First-principles data

intermetallic Fe2Pd6Cu(100) surface (#69) (thickness t = 7.8 Å) was studied in r²SCAN, where its work function equals 4.76 eV.
Within r²SCAN, the (10-10) surface of WB4 (P63/mmc) (10.2 Å film) is found to have a work function of 5.38 eV.
intermetallic V2Sn(101) surface (#139) (thickness t = 6.1 Å) was studied in r²SCAN, where its work function equals 3.55 eV.
Within r²SCAN, the (100) surface of VAu3 (P4/nmm) (7.8 Å film) is found to have a work function of 4.66 eV.
Within WC, intermetallic LaZnAl(100) surface (#44) (thickness t = 6.9 Å) is found to have a work function of 2.89 eV.
intermetallic Fe3Co2Pt4(100) surface (#12) (thickness t = 7.9 Å) was studied in r²SCAN, where its work function equals 4.39 eV.
The (110) surface of MgSc2Ir (P4/mmm) (17.6 Å film) was studied in r2SCAN+SOC, where its work function equals 3.51 eV.
Within HSE, the (001) surface of NbNi2 (I4/mmm) (15.6 Å film) is found to have a work function of 5.27 eV.
The (010) face of manganese iron germanide MnFeGe (#59) (thickness t = 7.5 Å) was studied in LDA, where its work function equals 4.82 eV.
Within r2SCAN+SOC, intermetallic TaW2Mo2(0001) surface (#166) (thickness t = 9.1 Å) is found to have a work function of 4.07 eV.
Within GGA-PBEsol, intermetallic CoCu3Sn6(001) surface (#14) (thickness t = 9.1 Å) is found to have a work function of 4.21 eV.
The (001) surface of TaPt2 (Cmcm) (11.8 Å film) was studied in GGA-PBEsol, where its work function equals 5.01 eV.
Within GGA-PBEsol, the (010) face of zirconium tantalum carbide ZrTaC2 (#59) (thickness t = 9.1 Å) is found to have a work function of 3.60 eV.
Within HISS, a (100)-oriented film of intermetallic Ta4Mo (slab thickness ca. 11 Å, Miller indices {210} in the underlying cubic lattice, Zr substitution at the outermost Ta positions) is found to have a work function of 3.60 eV.
Within r²SCAN, intermetallic SrAg2InGa(010) surface (#44) (thickness t = 8.9 Å) is found to have a work function of 3.46 eV.
The (001) face of titanium vanadium germanide Ti2VGe6 (#21) (thickness t = 20.0 Å) was studied in GGA-PBEsol, where its work function equals 3.97 eV.
Within r2SCAN+SOC, intermetallic Rh5Al(010) surface (#65) (thickness t = 11.4 Å) is found to have a work function of 4.82 eV.
Within r2SCAN+SOC, rhodium(0001) surface (#166) (thickness t = 13.1 Å) is found to have a work function of 5.07 eV. Measurements on Rh (phase not stated) find a work function of 4.8 eV (polycrystal, from Richardson plot, thermionic emission).
The (010) face of niobium palladium silicide NbPdSi (#62) (thickness t = 9.4 Å) was studied in GGA-PBEsol, where its work function equals 4.50 eV.
intermetallic MgHf2Ni2(100) surface (#127) (thickness t = 3.6 Å) was studied in r²SCAN, where its work function equals 3.60 eV.
rocksalt neptunium arsenide(001) surface (thickness t = 8.6 Å) was studied in PBEsol+SOC, where its work function equals 3.61 eV.
The (101) surface of W6Mo (I4/mmm) (9.4 Å film) was studied in WC, where its work function equals 3.64 eV.
Within WC, the (001) surface of PdAuCu3 (C2/c) (8.7 Å film) is found to have a work function of 5.00 eV.
A (10-11)-oriented film of vanadium diboride (ca. 8 Å thick, outermost vanadium exchanged for tantalum) was studied in mBEEF, where its work function equals 4.37 eV.